crystal	symmetry	method	result
Nb7BaO9	P4/mmm, #123	r2SCAN	product of resistivity and electron mean free path along the least favourable axis 84.2 ×10⁻¹⁶ Ω m²
AlIn2Sc9	P4/mmm, #123	r2SCAN	product of resistivity and electron mean free path along the least favourable axis 29.9 ×10⁻¹⁶ Ω m²; degree of transport spin polarisation 28 %
SnAu8Ag2	C2/m, #12	r2SCAN	product of resistivity and electron mean free path along the least favourable axis 15.4 ×10⁻¹⁶ Ω m²
TiNiC	P-62m	r2SCAN	product of resistivity and electron mean free path along the least favourable axis 55.6 ×10⁻¹⁶ Ω m²